DFT results

tetragonal KNbF6 [P4_2/mcm], start: r²SCAN, carriers: electrons by G0W0 from r2SCAN, with spin-orbit coupling where it matters, averaged at 300 K, over all directions (remark: or more) -> G0W0 avg. electron mass m* 50 m_e